Calculated properties

gas-phase reaction SiH3(CH2Ph) → SiH2 + toluene | transition-state theory on r²SCAN-D4//PBE0-D3(BJ) (remark: not checked against measurements) | log10 of the high-pressure rate constant in s⁻¹ (200 °C): -15.8 | log10 of the high-pressure rate constant in s⁻¹ (300 °C): -10.6 | log10 of the high-pressure rate constant in s⁻¹ (400 °C): -6.9
the gas-phase reaction Si(NMe2)3(NiPr2) → SiH(NMe2)3 + iPrN=CMe2 | transition-state theory on CCSD(T)//PBE0-D3(BJ) (remark: not checked against measurements) | log10 of the high-pressure rate constant in s⁻¹ (200 °C): -22.0 | log10 of the high-pressure rate constant in s⁻¹ (300 °C): -15.9 | log10 of the high-pressure rate constant in s⁻¹ (400 °C): -11.6
gas-phase reaction Be(OtBu)2 → Be(OH)(OtBu) + Me2C=CH2 | transition-state theory on CCSD(T)//PBE0-D3(BJ) (remark: not checked against measurements) | log10 of the high-pressure rate constant in s⁻¹ (200 °C): -15.5 | log10 of the high-pressure rate constant in s⁻¹ (300 °C): -10.4 | log10 of the high-pressure rate constant in s⁻¹ (400 °C): -6.7
the gas-phase reaction Se(nPr)2 → SeH(nPr) + propene | transition-state theory on r²SCAN-D4//PBE0-D3(BJ) (remark: not checked against measurements) | log10 of the high-pressure rate constant in s⁻¹ (200 °C): -13.9 | log10 of the high-pressure rate constant in s⁻¹ (300 °C): -9.0 | log10 of the high-pressure rate constant in s⁻¹ (400 °C): -5.6
gas-phase reaction ZnCl(O2CH) → ZnHCl + CO2 | transition-state theory on ωB97M(2)//PBE0-D3(BJ) (remark: not checked against measurements) | log10 of the high-pressure rate constant in s⁻¹ (200 °C): -3.5 | log10 of the high-pressure rate constant in s⁻¹ (300 °C): -0.5 | log10 of the high-pressure rate constant in s⁻¹ (400 °C): 1.6
gas-phase reaction InMe2Et → InHMe2 + C2H4 | transition-state theory on ωB97M(2)//PBE0-D3(BJ) (remark: not checked against measurements) | log10 of the high-pressure rate constant in s⁻¹ (200 °C): -5.5 | log10 of the high-pressure rate constant in s⁻¹ (300 °C): -2.4 | log10 of the high-pressure rate constant in s⁻¹ (400 °C): -0.2
gas-phase reaction Ta(NtBu)(NMe2)3 → Ta(NtBu)H(NMe2)2 + MeN=CH2 | transition-state theory on PBE0-D3(BJ) (remark: not checked against measurements; the saddle lies below the separated products) | log10 of the high-pressure rate constant in s⁻¹ (200 °C): -8.4 | log10 of the high-pressure rate constant in s⁻¹ (300 °C): -4.6 | log10 of the high-pressure rate constant in s⁻¹ (400 °C): -1.9
gas-phase reaction Ta(NtBu)(NEt2)3 → Ta(NtBu)H(NEt2)2 + EtN=CHMe | transition-state theory on r²SCAN-D4//PBE0-D3(BJ) (remark: not checked against measurements; the saddle lies below the separated products) | log10 of the high-pressure rate constant in s⁻¹ (200 °C): -5.9 | log10 of the high-pressure rate constant in s⁻¹ (300 °C): -2.6 | log10 of the high-pressure rate constant in s⁻¹ (400 °C): -0.3